HZO [Pban, #50], Y-for-Zr substitution, 1 in 4
functional: DFT (PBE)
substitution energy: 2.06 eV

GaAlPSb [R3m, #160], Mg-for-Al substitution, 1 in 7
functional: DFT (PBEsol)
substitution energy: 0.46 eV

SnSi3 [R3], Al substituting for Sn (site 3 of 3), 1 in 6
functional: AM05
remark: doubtful: it includes the strain energy of another functional's geometry
substitution energy: 0.39 eV

lithium aluminum disulfide [P3m1, #156], Pb-for-Al substitution, 1 in 9
functional: r2SCAN meta-GGA
remark: doubtful: it includes the strain energy of another functional's geometry
substitution energy: 2.42 eV

InGa2Sb3 [P3m1], S substituting for Sb (next to 3 Ga and 1 In), 1 in 12
functional: PET-MAD-S 1.6 (machine-learned potential)
substitution energy: 0.14 eV

AlB2-type YB2 [P6/mmm], C substituting for B, 1 in 16
functional: DFT (PBE)
remark: doubtful: it includes the strain energy of another functional's geometry
substitution energy: 0.54 eV

Hf$_7$TiC$_4$N$_4$ [Pmm2, #25], W-for-Hf substitution (site 5 of 5), 1 in 14
functional: DFT (PBE)
substitution energy: 3.45 eV

Cd$_6$S$_5$Se [P3m1, #156], In-for-Cd substitution (site 3 of 6), 1 in 18
functional: SevenNet-l3i5 (machine-learned potential)
substitution energy: 0.00 eV

TiGeSi [Fdd2, #43], Ga-for-Si substitution, 1 in 12
functional: DFT (PBEsol)
substitution energy: 0.37 eV

cuprite (cuprous oxide), F-for-O substitution, 1 in 8
functional: PBE+D3(BJ)
substitution energy: 1.22 eV

Sn$_4$Ge$_2$Se$_3$Te$_3$ [Pm, #6], Au-for-Ge substitution (next to 1 Se and 5 Te), 1 in 4
functional: r²SCAN+rVV10
substitution energy: 0.42 eV

Cd$_2$HgSeTe$_2$ [P3m1, #156], Bi-for-Se substitution, 1 in 4
functional: LAK
remark: doubtful: it includes the strain energy of another functional's geometry
substitution energy: 2.31 eV

arsenic triiodide, Cd-for-As substitution in a sheet, 1 in 8
functional: r2SCAN meta-GGA
remark: doubtful: it includes the strain energy of another functional's geometry
substitution energy: -0.51 eV

TaSnSe$_4$ [P$\bar{3}$m1, #164], Zr-for-Ta substitution, 1 in 4
functional: DFT-LDA
remark: doubtful: it includes the strain energy of another functional's geometry
substitution energy: -2.19 eV

NaSn$_2$ [C2/m, #12], Pb-for-Sn substitution (site 2 of 5), 1 in 16
functional: DFT (PBEsol)
substitution energy: 0.29 eV

Ti$_8$Si$_7$Ge [C2/m, #12], Sn-for-Si substitution (site 2 of 5), 1 in 14
functional: PET-OMAD-S (machine-learned potential)
substitution energy: 1.05 eV

ZrSiC2 [P63mc], Ta substituting for Zr, 1 in 8
functional: PET-OMat-S (machine-learned potential)
substitution energy: 0.03 eV

MoRe$_3$S$_4$Te$_4$ [R3m, #160], Bi-for-Mo substitution, 1 in 4
functional: SevenNet-0 (machine-learned potential)
substitution energy: 2.67 eV

B1 zirconium carbide, W-for-Zr substitution, 1 in 16
functional: r2SCAN meta-GGA
substitution energy: 1.94 eV

CsCl-type LaZn [Pm-3m], Li substituting for Zn, 1 in 16
functional: r2SCAN meta-GGA
remark: doubtful: it includes the strain energy of another functional's geometry
substitution energy: 0.69 eV

InNbSe2Te2 [P2/m], Cl substituting for Te, 1 in 8
functional: PBE+D3(BJ)
substitution energy: -1.10 eV

AlTaCSi [R3m, #160], Sb-for-Si substitution, 1 in 7
functional: DFT (PBE)
substitution energy: 0.57 eV

CdZn$_3$S$_3$Te [P3m1, #156], Se-for-Te substitution, 1 in 4
functional: r2SCAN meta-GGA
substitution energy: -0.83 eV

Hf3Si3N8 [R3], C substituting for N (next to 2 Si), 1 in 16
functional: DFT (PBE)
substitution energy: 3.07 eV